Simulation summary

HfNiGe (112̄0) (P6₃mc, no. 186), 8.1 Å film / TM / work function Φ: 4.34 eV
RuZn₄ (1 1 0) (I4/m, no. 87), 4.4 Å film / r²SCAN / work function Φ: 3.41 eV
SrScSn (1 0 0) (P4/nmm, no. 129), 11.9 Å film / HSE / work function Φ: 3.34 eV
ScIrGa₂ (1 1 0) (Cmcm, no. 63), 3.8 Å film / r²SCAN / work function Φ: 3.86 eV
Ni₂CuAl (1 0 0) (I4̄m2, no. 119), 3.6 Å film / optB88-vdW (remark: doubtful) / work function Φ: 4.47 eV
titanium digermanide (TiGe₂) (P6₂22, no. 180), (112̄0) surface plane, 10.6 Å film / rVV10 / work function Φ: 4.14 eV
L12 AgCu3 (Pm-3m), (111) surface, 4.3 Å film / MS-B86bl (remark: doubtful) / work function Φ: 4.55 eV
Pd₄Au₄Bi (1 1 0) (I4/mmm, no. 139), 12.3 Å film / r²SCAN / work function Φ: 5.05 eV
TaPt (0 0 1) (Pmma, no. 51), 19.9 Å film / r2SCAN+SOC / work function Φ: 4.06 eV
CaPd₂Zn₂ (1 0 0) (I4/mmm, no. 139), 6.1 Å film / HSE / work function Φ: 3.78 eV
NbMo₃ (0001) (R3̄m, no. 166), 4.6 Å film / r²SCAN / work function Φ: 3.57 eV
Zr₈N₂O₃ (1 1 0) (C2/m, no. 12), 16.4 Å film / HSE / work function Φ: 3.07 eV